Calculated properties

With rSCAN, we obtain for ScInAl2N4 (P-4m2) (+2.4% biaxial strain in the (100) plane) a strain-induced change in total energy of 15.47 meV atom⁻¹ and an average in-plane stress (tensile positive) of 8.250 GPa.
With OFR2, we obtain for ordered Ta<sub>0.8</sub>Nb<sub>0.2</sub> (R-3m) a calculated band gap E<sub>g</sub> of 0.0 eV.
With PBEsol+D3(BJ), we obtain for ordered Cs<sub>0.2</sub>K<sub>0.4</sub>Rb<sub>0.4</sub>F (C2/m) (remark: doubtful) a directionally averaged hole effective mass (harmonic mean) of 4.342 m_0.
With DFT (PBEsol), we obtain for AuSn<sub>2</sub> (R-3m) (+0.75% shear strain between [11-20] and [0001]) (remark: without LO-TO splitting) a maximum zone-center phonon frequency (no LO-TO splitting) of 110 cm^-1.